LiMn₂HF₄ [#141] was studied in r2SCAN+U, where its density equals 3.01 g/cm³.